First-principles data

When Fe3Co5 [I4mm] is calculated with r²SCAN, the shortest Fe–Co bond length is 2.41 Å and the closest Co–Co contact distance is 2.44 Å. We ran r²SCAN on CeUO5 [C2/c, #15] and found that its average Bader charge of Ce is 2.45 e, its average Bader charge of U is 3.03 e and its average Bader charge of O is -1.10 e. When C12H13N3O [P-1] is calculated with r²SCAN+rVV10, the Bader volume averaged over C sites is 9.0 Å³, the Bader volume averaged over H sites is 6.3 Å³, the Bader volume averaged over O sites is 18.8 Å³ and the Bader volume averaged over N sites is 13.9 Å³. When BaH(OH) [P4/nmm] is calculated with r²SCAN, the O NQCC (absolute value) is 7.86 MHz and the highest NQR transition frequency for O is 2.36 MHz. We ran r²SCAN on CrFe [P4/nmm] and found that its reflectance at 450 nm is 55 %, its reflectance at 550 nm is 57 %, its reflectance at 633 nm is 58 % and its reflectance at 650 nm is 58 %. When RbMg(NH)(NH2) [Pnma, #62] is calculated with r²SCAN+rVV10, the Bader volume averaged over Rb sites is 25.9 Å³, the Bader volume averaged over Mg sites is 5.6 Å³, the Bader volume averaged over N sites is 20.9 Å³ and the Bader volume averaged over H sites is 4.3 Å³. When Ta5Fe4Ru [P4/mmm] is calculated with r²SCAN, the shortest Ta–Fe bond length is 2.63 Å and the shortest Ta–Ru bond length is 2.73 Å. We ran r²SCAN+rVV10 on C13H14Cl2N2O2RuS [P-1, #2] and found that its average electron effective mass is 16.00 m_e. We ran r²SCAN+rVV10 on ScPSe3S [P-1, #2] and found that its m_h* (15° from b*) is 0.53 m_e, its effective mass of holes at 24° to the c-axis is 2.6 m_e and its m_h at 18° to [100] is 5.0 m_e. We ran r²SCAN+U on ZnMn4O8 [R-3m, #166] and found that its heat of formation is -1.81 eV per atom. We ran r²SCAN on ordered Sr0.9375Ca0.0625 [P4/mmm, #123] and found that its saturation magnetization is 0.039 T and its Fermi-level spin polarization is -5 %. When ThNiAl [P-62m, #189] is calculated with r²SCAN, the Im ε_inter at ħω = 0.5 eV is 60, the Im ε_inter at ħω = 0.75 eV is 48, the Im ε_inter at ħω = 1 eV is 45, the Im ε_inter at ħω = 1.25 eV is 38, the Im ε_inter at ħω = 1.5 eV is 38 and the Im ε_inter at ħω = 2 eV is 25. When SbTeAt [C2/m, #12] is calculated with r²SCAN+rVV10, the Bader volume averaged over Sb sites is 26.6 Å³, the Bader volume averaged over Te sites is 37.9 Å³ and the Bader volume averaged over At sites is 46.2 Å³. When HfZrBiSb [P-3m1, #164] is calculated with r²SCAN+rVV10, the N(E_F) with SOC is 0.33 per eV per atom. When KGdGeSe4 [P21, #4] is calculated with r²SCAN+rVV10 shifted to the HSE06 gap, the n(589 nm, E ⊥ ab) is 2.46, the n (E ∥ b, λ = 589 nm) is 2.64 and the refractive index n along [100] at λ = 589 nm is 2.66. When CeTh2O6 [P-3m1, #164] is calculated with r²SCAN shifted to the HSE06 gap, the n(E ⊥ c) at 589 nm is 2.24 and the refractive index for 589 nm light polarised parallel to the c-axis is 2.23.